Simulation summary

AuZn (space group Pnma) by DFT-LDA => density of states within about 0.2 eV of the Fermi level 0.286 states/eV per atom
ZnPSe (space group Pmn21), on the lattice of CoPSe by DFT (PBEsol) => density of states within about 0.2 eV of the Fermi level 0.318 states/eV per atom, Drude plasma energy (mean over directions) 5.976 eV, resistivity times mean free path, ρλ (mean over directions) 11.35 10⁻¹⁶ Ω m²
tetragonal Ta$_3$Nb$_4$ (space group I4/mmm, tetragonal), (110) biaxial strain, ε = +0.75% by optB86b-vdW => density of states within about 0.2 eV of the Fermi level 1.527 states/eV per atom
cubic Gd$_3$ScO (space group Pm$\bar{3}$m, cubic), (001) biaxial strain, ε = +2.4% by DFT (PBEsol) (remark: not the ground state) => density of states within about 0.2 eV of the Fermi level 1.095 states/eV per atom, spin polarisation near the Fermi level -28.35 %, largest spin moment on one atom 6.975 μB, energy relative to the unstrained cell 8.171 meV/atom, mean in-plane stress, positive in tension 2.288 GPa